formula & symmetry & system & functional & strain-induced change in total energy [meV atom⁻¹] & mean biaxial stress (tension positive) [GPa] \\
\hline
ordered Sn$_{1.5}$Ge$_{1.5}$N$_{4}$ & P$\bar{6}$ & (0001) plane strained biaxially by +3%, remaining dimensions unchanged & DFT (PBE) & 21.06 & 7.740 \\